Calculated properties

Ti(NMe2)4 adsorbed on bare anatase TiO2(101), coverage 0.52 per nm², reacted: split into TiC6H18N3 (on O and Ti) and C2H6N (on Ti), 1 Ti-N bond opened by ωB97M-V//r2SCAN+rVV10 (remark: not checked against measurements; other products may be lower) → reactive adsorption energy from the gas (negative if exothermic) -2.49 eV
amorphous mixed oxide of indium, gallium and zinc in the atomic proportions 2:1:2, Ga atom (bonded to 4 O; 3.50 Å from the defect) at an O vacancy (charge 0; the missing O was bonded to 2 In and 2 Zn; nearest metals Zn at 1.8 Å, In at 1.9 Å, Zn at 2.2 Å, In at 2.5 Å and In at 2.9 Å) by r2SCAN meta-GGA (remark: such values missed their lab check; a learned potential made the glass; it may ionize in a larger cell) → ⁷¹Ga quadrupole coupling C_Q (eQV_zz/h) 19.1 MHz, EFG asymmetry parameter η 0.02
isolated neutral Nb–Hf atom pair, lowest-energy electronic solution found, vs. two non-interacting atoms by scalar-relativistic PBE0 (remark: not checked against measurements; lacks spin-orbit coupling, which matters here) → pair interaction energy at an interatomic distance of 1.1 Å 129.5 eV, pair interaction energy at an interatomic distance of 1.2 Å 79.59 eV, pair interaction energy at an interatomic distance of 1.3 Å 48.29 eV, pair interaction energy at an interatomic distance of 1.4 Å 28.39 eV, pair interaction energy at an interatomic distance of 1.5 Å 15.89 eV, pair interaction energy at an interatomic distance of 1.6 Å 8.209 eV
Si–H bond-breaking reaction between the F⁻ anion and SiH₃-H with water as solvent, 3 additional explicit H₂O, etchant at 1 mol L⁻¹, associative reaction path by PBE0-D3(BJ)/SMD//B3LYP-D4 (remark: this method missed its lab check) → Gibbs energy of activation at 25 °C taken as the largest increase from the reactants or any preceding minimum 100.2 kJ mol⁻¹, decadic logarithm of the Eyring–Polanyi rate per bond in s⁻¹ at 25 °C with etchant at 1 mol dm⁻³ -4.8
diamond (carbon), substitutional platinum (PtC) by HSE06 hybrid DFT → nearest-neighbour Pt–C distance, charge state -1 1.86 angstrom, Pt displacement from the ideal lattice site, charge state -1 0.00 angstrom, nearest-neighbour Pt–C distance, charge state -2 1.86 angstrom, Pt displacement from the ideal lattice site, charge state -2 0.12 angstrom
zirconium diboride (P6/mmm, No. 191), AlB₂-type phase, under pure shear stress on (0001) along [21̄1̄0] by DFT (PBEsol) → true shear stress τ at γ = 21% 41.6 GPa
monoclinic hafnia, interstitial oxygen (Oᵢ), charge +1, spin 1/2, about C1 symmetry, nucleus: O with 1 O at 1.38 Å and 3 Hf at 2.17 to 2.77 Å, part of the defect and with the most spin by HSE06 hybrid DFT (remark: the sign means little, as η is near 1) → e²qQ/h for ¹⁷O 14.7 MHz, EFG asymmetry parameter η 0.97
bare amorphous InGaZnO4, surface In atom (bonded to 4 O; 4.2 Å below the adsorbate-free surface's top heavy atom) beside reacted F2 (split into F (on Ga and Zn) and F (on Zn)), coverage 0.86 per nm² by r2SCAN on r2SCAN+rVV10 geometries (remark: one small patch, and a learned potential made the glass; other products may be lower) → Bader charge on In in the ground state 1.91 e, q_Bader(In) with the core hole (hole charge included) 2.30 e
amorphous In-Ga oxide (In:Ga = 3:1), 12 O atoms (those within 4 Å of the defect) at interstitial H (charge -1; as H on metal; nearest metals In at 1.9 Å, In at 2.0 Å, Ga at 3.0 Å, In at 3.1 Å and In at 3.4 Å) by r2SCAN meta-GGA (remark: not checked against measurements; a learned potential made the glass; usually not the lowest form at this charge; includes a lasting rearrangement of the glass; without the cell's charged background, about 0.2 eV higher per unit of positive charge) → mean initial-state ΔE_B(O 1s) relative to the same atoms with no defect 0.07 eV
amorphous mixed oxide of indium, gallium and zinc in the atomic proportions 1:2:1, O atom (bonded to 3 In; 3.07 Å from the defect) at an O vacancy holding one H (charge +1; as H on metal; the missing O was bonded to 1 In and 2 Ga; nearest metals Ga at 1.9 Å, In at 2.0 Å, Ga at 2.9 Å, In at 3.1 Å and Zn at 3.3 Å) by r2SCAN meta-GGA (remark: such values missed their lab check; a learned potential made the glass; includes a lasting rearrangement of the glass) → C_Q (e²qQ/h) of ¹⁷O 5.90 MHz, EFG asymmetry parameter η 0.30
[TaCl₅(H₂O)] species in an aqueous medium, singlet with an octahedral ligand arrangement by ωB97M-V/SMD//B3LYP-D4 with no outer waters → IAO partial charge of Ta 1.38 e, mean IAO partial charge on the Cl ligands -0.33 e, net charge of the inner-sphere water molecule in the intrinsic atomic orbital basis 0.25 e, IAO partial charge of the most positively charged hydrogen atom 0.462 e
substrate-free film of 3 cation layers cut parallel to (0001) from a wurtzite-type AlN crystal (P63mc), 3 each of F⁻ and H⁺ adsorbed on the positive and negative surfaces, respectively, per 2×2 cell of 33 Å² by HSE06 on r2SCAN+rVV10 geometries (remark: this method missed its lab check; sensitive to the arrangement of H; the k-mesh can miss a band edge) → bulk-referenced IP on the positive side of the polarization 9.87 eV, bulk-referenced ionization potential of the negatively polarized surface 5.05 eV
methylated amorphous SiO₂ as a model for SiOCH, with 2.8 Si–CH₃ nm⁻² and 1.4 OH nm⁻², full inhibitor layer of trimethoxy(phenyl)silane (bound by SiPh(OMe)3 + H* → SiC8H11O2* + CH4O), A = 1.45 nm², θ = 0.7 molecules nm⁻² by r2SCAN+rVV10 (remark: another form might fill its gaps; one patch of a glass that a learned potential made; the slab may have a lower form; this layer may not form) → mean silicon-oxygen bond length to the surface 1.62 angstrom, mean charge of a molecule's largest adsorbed fragment from Bader analysis 0.86 e, dipole moment change per cell with respect to the uninhibited surface (positive end outward = positive) 0.20 e Å
TS3 (Si–N hydrolysis assisted by H₃PO₄, Si nitride model cluster SiF₃-NHSiH₃, aqueous phase), 3 further explicit waters, etchant at 1 mol/L, associative path; at this point: Si-O forms by ωB97M-V/SMD//B3LYP-D4 → Wiberg bond index of the Si–N bond to the leaving group 0.48, q_IAO(central Si) 1.99 e, leaving N atom charge (IAO) -0.94 e, Wiberg bond index (WBI) for the incipient Si–O bond 0.07
clean Ru(0001) surface, dicarbonyl(cyclopentadienyl)cobalt adsorbed on a full inhibitor layer of acetylacetone (enol) (bound by Hacac → C5H7O2* + ½ H2; 2.5 per nm²), less one molecule per cell,, 1.57 nm² periodic slab model by r2SCAN+rVV10 → shortest distance from the molecule's H to the surface's Ru 2.30 angstrom, h(Co) of the precursor above the uppermost heavy atom of the unperturbed layer 2.0 angstrom, net Bader charge of the adsorbed molecule -0.03 e
a bilayer of α-In2Se3 (fourfold side down) on α-In2Se3 (fourfold side up) sliding from AcBbA BcCaB to AcBbA CaAbC stacking, under a vertical pressure of 4 GPa, sites lettered from the bottom, anions in capitals by r2SCAN+rVV10 (remark: not checked against measurements) → magnitude of the electrostatic potential step across a lone α-In2Se3 layer on this lattice 1.364 V
silicon (Fd3̄m, No. 227), interstitial tantalum atom at a 90° Shockley partial dislocation, Burgers vector 1/6⟨112⟩, line along ⟨110⟩, glide plane (111), core structure: glide set, with the double-period reconstruction, one defect per 15.4 Å of line by r2SCAN meta-GGA (remark: this method missed its lab check) → dislocation binding energy for a Fermi level 0.07 eV above the valence band maximum, positive if attractive 0.71 eV, dislocation binding energy for a Fermi level 0.59 eV above the valence band maximum, positive if attractive 0.80 eV
Mo(110)-(2×1)-O (θ = 1/2, 3-fold hollow sites), Cl atom (bonded to 3 Mo of the surface) of reacted TaCl5 (split into Cl4Ta (on Mo and O) and Cl (on Mo)), adsorption density 0.89 nm⁻² by PBEsol ΔSCF on r2SCAN+rVV10 geometries (remark: its lab check passed, but had no case like this; other products may be lower) → Cl 2p3/2 XPS peak position on a Fermi-referenced binding-energy scale calibrated with one measured line 199.01 eV
4H-silicon carbide (P6₃mc, No. 186), arsenic–vacancy defect pair (AsSi–VC), 4H polytype, charge +2, spin 1/2, on the hexagonal site of C and the hexagonal site of Si, about C3v symmetry, nucleus: C with 4 Si at 1.84 to 1.91 Å, 4.74 Å from the atom with the most spin, mean of 3 alike by r2SCAN on HSE06 geometries → Voronoi spin population of the atom 0.031 electrons
amorphous In-Ga-Zn oxide (In:Ga:Zn = 10:1:1), O atom (bonded to 3 In and 1 Ga; 3.90 Å from the defect) at an O vacancy holding two H (charge +2; as one H on metal and a hydroxyl; the missing O was bonded to 3 In and 1 Zn; nearest metals In at 1.9 Å, In at 2.3 Å, Zn at 2.6 Å, In at 2.8 Å and In at 3.4 Å) by HSE06 on r2SCAN geometries (remark: such values missed their lab check; a learned potential made the glass) → C_Q (e²qQ/h) of ¹⁷O -3.13 MHz
copper (Fm3̄m, No. 225), (111) cleavage with Rh replacing Cu atoms at the fracture plane, 1 Rh per 4 primitive in-plane unit cells (planar density 4.52 × 10¹⁴ cm⁻²), electrically neutral cell, fracture plane between layers initially 2.06 Å apart by r2SCAN meta-GGA → unrelaxed separation energy at an opening displacement of 0.25 Å 0.308 J/m2, unrelaxed separation energy at an opening displacement of 0.45 Å 0.761 J/m2, unrelaxed separation energy at an opening displacement of 0.65 Å 1.228 J/m2, unrelaxed separation energy at an opening displacement of 0.9 Å 1.742 J/m2, unrelaxed separation energy at an opening displacement of 1.4 Å 2.460 J/m2, unrelaxed separation energy at an opening displacement of 2.2 Å 3.000 J/m2
amorphous Ga-Zn oxide (Ga:Zn = 1:1), Ga atom (with a share of the trapped electrons; neighbours O at 1.94, 2.01 and 2.02 Å; nearest metal Zn at 2.72 Å; 1.62 Å from the defect) at an O vacancy (charge 0; the missing O was bonded to 1 Ga and 3 Zn; nearest metals Ga at 1.6 Å, Zn at 1.8 Å, Zn at 2.5 Å, Zn at 2.7 Å and Ga at 3.6 Å) by HSE06 ΔSCF on r2SCAN geometries (remark: not checked against measurements; a learned potential made the glass) → Ga 2p XPS binding energy shift vs. the mean over Ga atoms in the defect-free film -0.70 eV
(001)-oriented SrTiO₃/LaAlO₃ perovskite superlattice, 2/2 periodicity in cation planes, stress-free P4bm structure, pseudocubic frame with a ≤ b by r2SCAN+rVV10 (remark: this method missed its lab check; omits the quantum motion that keeps real SrTiO3 non-polar) → soft-mode frequency along the a axis 154 cm^-1, soft phonon frequency for polarization along b 154 cm^-1, soft-mode frequency (E ∥ c) 136 cm^-1, fraction of the a-axis ionic permittivity due to the soft mode 0.41, relative weight of the soft mode in the phonon part of the permittivity (E ∥ b) 0.41, fractional soft-mode contribution to ε_ion along c 0.23
amorphous In-Ga-Zn oxide (In:Ga:Zn = 1:3:6), Zn atom (bonded to 4 O; 2.56 Å from the defect) at interstitial H (charge -1; as a hydroxyl; nearest metals Zn at 2.5 Å, Zn at 2.6 Å, In at 2.7 Å, Ga at 3.0 Å and Zn at 3.0 Å) by HSE06 on r2SCAN geometries (remark: such values missed their lab check; a learned potential made the glass; it may ionize in a larger cell; metals trap two of the electrons, and in HSE06 such forms are almost never as stable as charge +1; includes a lasting rearrangement of the glass; the sign means little, as η is near 1) → ⁶⁷Zn quadrupole coupling C_Q (eQV_zz/h) -26.5 MHz
the reaction CH3CH2CH3* → CH3CH2CH2* + H* on Al-terminated Al3Ta(110) by harmonic transition-state theory on rev-vdW-DF2 (remark: this method missed its lab check on barriers) → decadic logarithm of the forward rate coefficient in s⁻¹ at 200 °C -4.0, decadic logarithm of the forward rate coefficient in s⁻¹ at 300 °C -1.3, decadic logarithm of the forward rate coefficient in s⁻¹ at 400 °C 0.6, log10 of the site-normalized backward rate constant in s⁻¹ at unit coverages, 300 °C 3.7, log10 of the reaction probability per gas-surface collision at 300 °C -13.9
amorphous Si₂N₂O slab bearing NH₂ (1.7 nm⁻²), OH (3.4 nm⁻²) and NH (3.4 nm⁻²), reaction O-H* + HfCp(NMe2)3 → O-Hf(C5H5)(NMe2)2* + HNMe2 (HfCp(NMe2)3 = (cyclopentadienyl)tris(dimethylamido)hafnium), 1.18 nm² periodic slab model by optB88-vdW//r2SCAN+rVV10 (remark: not checked against measurements; its edge-sharing tetrahedra may be unusually reactive; one patch of a glass that a learned potential made; the slab has a lower form) → E(adsorbed products) − E(separated reactants) -2.01 eV, E(separated products) − E(separated reactants) -1.63 eV, gaseous product desorption energy 0.38 eV
N2H4 adsorbed on bare TiN(100), coverage 0.86 per nm², intact by r2SCAN+rVV10 (remark: the program warned about an electronic state) → slab deformation energy 0.13 eV, adsorbate preparation energy 0.07 eV, interaction term of the adsorption energy, with adsorbate and surface in their deformed geometries -1.41 eV, ΔE_c,nl on adsorption (nonlocal dispersion term) -0.27 eV, ΔZPE_ads 0.09 eV, top harmonic vibrational wavenumber of the adsorbate 3502 cm^-1
bare NiAl(110) following nitrogen adsorption, 13.0 × 10¹⁴ cm⁻² N added, reaction N(g) → N(surface), in-plane supercell area: 0.92 nm2 by RPBE//r2SCAN+rVV10 (remark: r2SCAN+rVV10 missed its lab check; a rebuilt layer, which a real surface needn't reach) → coverage-averaged reaction energy, 0 → this coverage -5.09 eV
Mo₃Al₈ (C2/m, No. 12), interstitial molybdenum (Moᵢ), lowest-energy non-dumbbell interstitial found, in an open site, β = 101° by RPBE + dilute-defect thermodynamics with r2SCAN vibrations (remark: not checked against measurements) → lg c_d at thermal equilibrium, 400 °C, stoichiometric material, c_d per lattice site -35.9, lg c_d at thermal equilibrium, 400 °C, +0.2 at.% Al off stoichiometry, c_d per lattice site -43.0, lg c_d at thermal equilibrium, 400 °C, +0.2 at.% Mo off stoichiometry, c_d per lattice site -29.6
electron ionization of gaseous MoBr(CO) with neutral loss of MoBr to leave CO⁺ and 2 free electrons by ωB97M-V//ωB97X-D3(BJ) (remark: not checked against measurements) → thermodynamic threshold (T = 0 K) 15.52 eV
outward diffusion of H at the Ni-terminated δ-Ni2Si(100) surface, axes b < a < c, 1.9 H atoms/nm², from its most stable site up to 2.15 Å deep to that on the surface by BEEF-vdW on rescaled rev-vdW-DF2 geometries (remark: not checked against measurements) → ZPE-uncorrected overall barrier 0.14 eV
gas-phase reaction Rh(iPr-amd)(CO)2 → Rh(CO)2 + iPr-amd, iPr-amd: N,N'-diisopropylacetamidinato by r2SCAN-D4//PBE0-D3(BJ) (remark: not checked against measurements) → bond dissociation enthalpy at 298 K 383.0 kJ mol⁻¹